DFT results

RPBE at r2SCAN's lattice predicts that the Al self-interstitial (Al_i) in alpha-Al2O3 (C1 geometry, q = -1) (remark: the structure may be metastable in r2SCAN) has a ⟨d(Al–O)⟩ over 3 O neighbors of the defect Al of 1.924 angstrom.